Q: What does PBEsol give for the (11-20) surface of Ti2SeS (P-6m2) (11.5 Å film)?
A: The specific surface energy is 1.31 J/m2.

Q: What does r2SCAN+SOC give for the (100) surface of W2MoSi6 (C2/m) (7.8 Å film) (remark: doubtful: it includes the strain energy of another functional's geometry)?
A: The specific surface energy is 2.55 J/m2.

Q: What does PET-MAD-S 1.6 (machine-learned potential) give for the Na2Au (100) surface (I4/mcm) (film 7.4 angstroms in thickness)?
A: The specific surface energy is 0.42 J/m2.

Task: estimate the r2SCAN result for the Na2CdPb (110) surface (F-43m) (film 8.0 angstroms in thickness) (remark: doubtful: it includes the strain energy of another functional's geometry).
Answer: specific surface energy 0.43 J/m2

Q: What does LDA give for the PbSnTe2 (110) surface (P4/mmm) (film 12.7 angstroms in thickness) (remark: doubtful: it includes the strain energy of another functional's geometry)?
A: The specific surface energy is 0.27 J/m2.

Q: What does optB88-vdW give for the RhPb2 (101) surface (I4/mcm) (film 6.6 angstroms in thickness) (remark: doubtful: it includes the strain energy of another functional's geometry)?
A: The specific surface energy is 0.58 J/m2.

Q: What does PBEsol give for the LuAgSe2 (001) surface (P212121) (film 20.1 angstroms in thickness)?
A: The specific surface energy is 0.53 J/m2.

Task: estimate the revPBE+D3(BJ) result for the hexagonal close-packed Al (10-10) surface (film 7.4 angstroms in thickness).
Answer: specific surface energy 1.45 J/m2
In experiments on Al (Fm-3m), the mean surface energy is 0.98 J/m² (crystal-vapor).

Q: What does PW91 give for the (11-20) surface of Fe2SeTe (P-6m2) (3.9 Å film) (remark: doubtful: it includes the strain energy of another functional's geometry)?
A: The specific surface energy is 0.26 J/m2.

Q: What does r2SCAN give for the (110) surface of stishovite (SiO2) (P42/mnm) (6.0 Å film)?
A: The specific surface energy is 1.10 J/m2.
Experimentally, SiO2 (amorphous) has a mean surface energy of 0.27 J/m² (surface enthalpy).

Task: estimate the PBEsol result for the rhombohedral Sb (11-20) surface (film 13.0 angstroms in thickness).
Answer: specific surface energy 0.52 J/m2

Task: estimate the MACE-MPA-0 (machine-learned potential) result for the CdHgSSe (11-20) surface (P3m1) (film 4.2 angstroms in thickness).
Answer: specific surface energy 0.14 J/m2

Task: estimate the optB88-vdW result for the FeSi-type RhSn (001) surface (film 10.3 angstroms in thickness) (remark: doubtful: it includes the strain energy of another functional's geometry).
Answer: specific surface energy 0.93 J/m2

Task: estimate the PBE result for the (110) surface of thortveitite (Sc2Si2O7) (film 15.4 angstroms in thickness).
Answer: specific surface energy 0.80 J/m2

Q: What does MACE-MPA-0 (machine-learned potential) give for the (100) surface of Fe2Co5 (C2/m) (7.9 Å film)?
A: The specific surface energy is 2.63 J/m2.

Task: estimate the PBEsol result for the layered perovskite KLaTiO4 (100) surface (film 5.7 angstroms in thickness).
Answer: specific surface energy 0.95 J/m2

Task: estimate the PBE result for the IrPd (10-11) surface (R-3m) (film 7.1 angstroms in thickness).
Answer: specific surface energy 1.91 J/m2

Task: estimate the PBEsol result for the wurtzite ZnS (10-10) surface (film 16.4 angstroms in thickness).
Answer: specific surface energy 0.48 J/m2

Q: What does PBE give for the cubic InN (110) surface (film 3.5 angstroms in thickness) (remark: doubtful: it includes the strain energy of another functional's geometry)?
A: The specific surface energy is 1.16 J/m2.

Task: estimate the PBE result for the Ni3Al4 (001) surface (C2/m) (film 4.6 angstroms in thickness).
Answer: specific surface energy 1.28 J/m2

Task: estimate the PBEsol result for the RbBSe3 (001) surface (P21/c) (film 8.9 angstroms in thickness).
Answer: specific surface energy 0.29 J/m2

Q: What does PBE+D3 give for the (10-11) surface of alpha-Ga2O3 (R-3c) (8.4 Å film) (remark: doubtful: it includes the strain energy of another functional's geometry)?
A: The specific surface energy is 1.44 J/m2.

Q: What does PBE+D3 give for the rock-salt BaSe (001) surface (film 10.0 angstroms in thickness) (remark: doubtful: it includes the strain energy of another functional's geometry)?
A: The specific surface energy is 0.40 J/m2.

Task: estimate the BLYP result for the BaSi (100) surface (Cmcm) (film 4.9 angstroms in thickness) (remark: doubtful: it includes the strain energy of another functional's geometry).
Answer: specific surface energy 0.67 J/m2

Q: What does SevenNet-0 (machine-learned potential) give for the BaSrF2I2 (010) surface (P21/m) (film 6.8 angstroms in thickness)?
A: The specific surface energy is 0.26 J/m2.

Task: estimate the PBE result for the MgHf2O5 (010) surface (Cmcm) (film 10.4 angstroms in thickness).
Answer: specific surface energy 1.66 J/m2

Q: What does CHGNet 0.3.0 (machine-learned potential) give for the (110) surface of zinc-blende InP (F-43m) (6.3 Å film)?
A: The specific surface energy is 0.22 J/m2.
In experiments on it, the surface energy is 0.86 J/m² (single crystal, (110) face, indentation bend fracture).

Q: What does PET-MAD-S 1.6+D3(BJ) (machine-learned potential) give for the Sb2STe2 (010) surface (C2/m) (film 8.3 angstroms in thickness)?
A: The specific surface energy is 0.28 J/m2.

Q: What does LDA give for the Pb2SSe (100) surface (Pmn21) (film 6.4 angstroms in thickness) (remark: doubtful: it includes the strain energy of another functional's geometry)?
A: The specific surface energy is 0.59 J/m2.

Q: What does optB88-vdW give for the (100) surface of HfSnO4 (Cmmm) (16.9 Å film)?
A: The specific surface energy is 1.20 J/m2.

Q: What does PET-OMAD-S (machine-learned potential) give for the Al3PAs2 (11-20) surface (P3m1) (film 4.0 angstroms in thickness)?
A: The specific surface energy is 0.73 J/m2.

Q: What does PET-OMAD-S (machine-learned potential) give for the (11-20) surface of ScVNO (R3m) (4.5 Å film)?
A: The specific surface energy is 2.01 J/m2.